Calculated properties

Q: What does DD-PBE0 on HSE06 geometries give for the (Cu<sub>Zn</sub>–Mg<sub>Zn</sub>) defect complex in zinc oxide (charge +1, spin 1, about C1 symmetry)?
A: The total copper spin population is 1.00 electrons, the total magnesium spin population is 0.00 electrons, the total oxygen spin population is 0.96 electrons and the total zinc spin population is 0.04 electrons.